K3Na2NpO6 in C2/m was studied in r²SCAN shifted to the HSE06 gap, where its refractive index at long wavelengths equals 1.83, its electronic permittivity equals 3.36, its refractive index at 589 nm equals 1.88, its birefringence at long wavelengths equals 0.008, its birefringence at 589 nm equals 0.007 and its Abbe number equals 22.
AgCu2RuF8 in P-1 was studied in r²SCAN+U, where its energy above hull equals 57 meV/atom and its density equals 5.17 g/cm³.
CaLaSi3 in Cmcm was studied in r2SCAN, where its interband ε2 (3 eV) equals 15 and its interband ε2 (5 eV) equals 7.4.
Within r²SCAN+rVV10, Rb5CeO4 in Cmmm is found to have an energy of formation of -1.9 eV per atom.
Within r2SCAN, Ti2Pd3Au in P4mm is found to have a states at the Fermi level per eV per atom of its element (Ti 3d) of 0.56, a states at the Fermi level per eV per atom of its element (Pd 4d) of 0.094 and a states at the Fermi level per eV per atom of its element (Au 5d) of 0.036.
Sc4SnN2S in P-6m2 was studied in r2SCAN, where its states at Fermi level with spin-orbit coupling equals 0.34 per eV per atom.
Within r²SCAN+rVV10, C15H12F2O2 in P-1 is found to have a volume of 10 Å³ per atom.
Within r²SCAN+SOC, Li4CoSnO6 in C2 is found to have a magnetic anisotropy constant of 0.080 MJ/m³ and a magnetic anisotropy energy of 0.054 meV per magnetic atom.
Within r2SCAN, Pd7GaP2Te2 in I4/mmm is found to have a states at Fermi level with spin-orbit coupling of 0.26 per eV per atom.
CaAuGa3 in Cmcm was studied in r2SCAN, where its wavelength (dip in reflectance) equals 430 nm and its reflectance (dip in reflectance) equals 53 %.
CaYCuTeSe2 in Cmcm was studied in r²SCAN+rVV10, where its mean Bader charge (Ca) equals 1.51 e, its mean Bader charge (Y) equals 1.91 e, its mean Bader charge (Cu) equals 0.17 e, its mean Bader charge (Te) equals -1.09 e and its mean Bader charge (Se) equals -1.25 e.
Tb3SbO7 in Cmcm was studied in r2SCAN, where its elastic constant (C11) equals 269 GPa, its elastic constant (C12) equals 103 GPa, its elastic constant (C13) equals 111 GPa, its elastic constant (C22) equals 306 GPa, its elastic constant (C23) equals 123 GPa and its elastic constant (C33) equals 319 GPa.
Hf3MnRu2 in P4/mmm was studied in r2SCAN, where its energy of formation equals -0.6 eV per atom.
NdRhGe2 in Cmcm was studied in r2SCAN, where its absorption of a small sphere in water (400 to 700 nm) equals 19 μm²/μm³ and its absorption of a small sphere in water (700 to 1350 nm) equals 7.4 μm²/μm³.
Zr5HgIn4 in P4/mmm was studied in r2SCAN, where its absorption of a small sphere in water (400 to 700 nm) equals 14 μm²/μm³ and its absorption of a small sphere in water (700 to 1350 nm) equals 7.2 μm²/μm³.
Pa3B2C4 in Immm was studied in r2SCAN, where its states at the Fermi level per eV per atom of its element (Pa 6d) equals 0.26, its states at the Fermi level per eV per atom of its element (Pa 5f) equals 0.76, its states at the Fermi level per eV per atom of its element (B 2p) equals 0.11 and its states at the Fermi level per eV per atom of its element (C 2p) equals 0.092.
Within r2SCAN, Yb3YS6 in P2_1/m is found to have an energy of formation of -2.1 eV per atom.
Within r²SCAN+rVV10, K3ScS3 in C2/m is found to have a nearest neighbours (Sc–S) of 2.38 Å and a nearest neighbours (K–S) of 3.00 Å.
CaMgIr2Ga2 in P-3m1 was studied in r2SCAN, where its reflectance (450 nm) equals 55 %, its reflectance (550 nm) equals 57 %, its reflectance (633 nm) equals 63 % and its reflectance (650 nm) equals 64 %.
Within r2SCAN, Ca2Co2Ge2C in C2/m is found to have a calculated band gap of 0.0 eV.
Within r²SCAN+rVV10, LiBrO4·3H2O in P6_3mc is found to have an electron density of states mass of 0.90 m_e, an effective density of conduction states at 300 K of 2.1e+19 per cm³, a distance to the next conduction band of 0.80 eV, a hole mass of 4.1 m_e, a hole density of states mass of 10 m_e and an effective density of valence states at 300 K of 8.2e+20 per cm³.
ScZn4Ga in P6/mmm was studied in r2SCAN, where its nearest neighbours (Zn–Zn) equals 2.52 Å, its nearest neighbours (Sc–Zn) equals 2.88 Å and its nearest neighbours (Sc–Ga) equals 2.90 Å.
Within r2SCAN, Ti3PdPt2In2Al in Amm2 is found to have a states at the Fermi level per eV per atom of its element (Ti 3d) of 0.34, a states at the Fermi level per eV per atom of its element (Pd 4d) of 0.051, a states at the Fermi level per eV per atom of its element (Pt 5d) of 0.20, a states at the Fermi level per eV per atom of its element (In 5s) of 0.012, a states at the Fermi level per eV per atom of its element (In 5p) of 0.050 and a states at the Fermi level per eV per atom of its element (Al 3p) of 0.057.
MgNiPdIn in F-43m was studied in r2SCAN, where its absorption of a small sphere in water (400 to 700 nm) equals 25 μm²/μm³ and its absorption of a small sphere in water (700 to 1350 nm) equals 7.3 μm²/μm³.
Within r²SCAN+rVV10, C5H6Br2N2O2 in Pnma is found to have a mean electron mass of 2.40 electron masses.
Ba2Zr7O16 in R-3 was studied in r2SCAN, where its distance to the next valence band equals 0.05 eV.
Within r²SCAN+rVV10, La6GeAs5 in C2/m is found to have an absorption of a small sphere in water (400 to 700 nm) of 13 μm²/μm³ and an absorption of a small sphere in water (700 to 1350 nm) of 8.6 μm²/μm³.
Within r2SCAN, YRhSbO in P4/nmm is found to have a mean Bader basin volume (Y) of 14.1 Å³, a mean Bader basin volume (Rh) of 19.4 Å³, a mean Bader basin volume (Sb) of 26.3 Å³ and a mean Bader basin volume (O) of 13.4 Å³.
RbNaTl2Cl8 in I-4 was studied in r²SCAN+rVV10 shifted to the HSE06 gap, where its refractive index at 589 nm (across c) equals 1.89 and its refractive index at 589 nm (along c) equals 1.84.
Y5Ga6 in Cmmm was studied in r2SCAN, where its volume equals 23 Å³ per atom.
Within r2SCAN, Ta3RhPt2 in P4/mmm is found to have a states at Fermi level with spin-orbit coupling of 0.64 per eV per atom and a cohesive energy with spin-orbit coupling of 6.97 eV/atom.
MoRh2Cu in Pmmn was studied in r2SCAN, where its nearest neighbours (Mo–Rh) equals 2.59 Å and its nearest neighbours (Rh–Cu) equals 2.63 Å.